- PdSi₃P₄ (I4̄2m, No. 121), As incorporated on the Si sublattice (As_{Si}) (site 1 of 2), on 1 of 12 sublattice sites: MACE-MPA-0 (machine-learned potential) ΔE_sub 1.15 eV
- W3ReSe8 (Imm2), S substituting for Se (site 4 of 4), 1 in 16: r2SCAN (remark: doubtful: it includes the strain energy of another functional's geometry) ΔE_sub -0.56 eV
- In₅AlP₅Sb (P3m1, No. 156), Ge incorporated on the P sublattice (Ge_{P}) (site 2 of 5), on 1 of 15 sublattice sites: r²SCAN+D3(BJ) ΔE_sub 1.34 eV
- Mg₂SiO₄ (magnesium orthosilicate) (P3̄m1, No. 164), Mn incorporated on the Mg sublattice (Mn_{Mg}) (site 1 of 2), on 1 of 12 sublattice sites: vdW-DF-cx (remark: doubtful: it includes the strain energy of another functional's geometry) ΔE_sub 3.22 eV
- In₄Sn₃O₁₂ (P1, No. 1), Hg incorporated on the In sublattice (Hg_{In}) (site 3 of 4), on 1 of 8 sublattice sites: HSE06 ΔE_sub 4.94 eV
- VMoMn₄ (F4̄3m, No. 216), Fe incorporated on the Mn sublattice (Fe_{Mn}), on 1 of 16 sublattice sites: HSE06 (remark: doubtful: it includes the strain energy of another functional's geometry) ΔE_sub -0.12 eV
- 2H-NbS2 (P63/mmc), Cl substituting for S, 1 in 16: SevenNet-l3i5 (machine-learned potential) (remark: doubtful: it includes the strain energy of another functional's geometry) ΔE_sub -0.53 eV
- nickel aluminum oxide spinel, Zn incorporated on the Al sublattice (Zn_{Al}), on 1 of 16 sublattice sites: r²SCAN+rVV10 (remark: doubtful: it includes the strain energy of another functional's geometry) ΔE_sub 0.79 eV
- BeHgZn₂Te₄ (I4̄, No. 82), In incorporated on the Zn sublattice (In_{Zn}) (site 2 of 2), on 1 of 10 sublattice sites: WC (remark: doubtful: it includes the strain energy of another functional's geometry) ΔE_sub 1.02 eV
- La₃Pt₃Ge (P1̄, No. 2), Sb incorporated on the Ge sublattice (Sb_{Ge}), on 1 of 4 sublattice sites: SevenNet-0 (machine-learned potential) ΔE_sub -0.04 eV
- La₆IrCo (R3̄, No. 148), Ru incorporated on the Co sublattice (Ru_{Co}), on 1 of 4 sublattice sites: HSE06 ΔE_sub -1.41 eV
- Ti₂Mo (I4/mmm, No. 139), Hf incorporated on the Ti sublattice (Hf_{Ti}), on 1 of 18 sublattice sites: r²SCAN+SOC ΔE_sub 0.07 eV
- Hf₂S (dihafnium sulfide) (P6₃/mmc, No. 194), I incorporated on the S sublattice (I_{S}), on 1 of 8 sublattice sites: r2SCAN ΔE_sub 4.12 eV
- Sr2Ag3Zn (Fmmm), Mg substituting for Zn, 1 in 6: SOGGA (remark: doubtful: it includes the strain energy of another functional's geometry) ΔE_sub 0.23 eV
- cubic SrTiO3 (Pm-3m), Y substituting for Ti, 1 in 8: PBEsol ΔE_sub 3.47 eV
- Rb₃AuBr₂ (I4/mmm, No. 139), Ba incorporated on the Rb sublattice (Ba_{Rb}) (next to 4 Au and 2 Br), on 1 of 15 sublattice sites: LDA (remark: doubtful: it includes the strain energy of another functional's geometry) ΔE_sub -0.85 eV